Computed values

PBE+D3(BJ) gives the point defect V_Te (q = 0) (site 1 of 2) in ordered SnS0.5Se0.5Te in No. 156 (24-atom cell) a density of states N(E) averaged over approximately EF ± 0.4 eV of 0.408 states/eV per atom.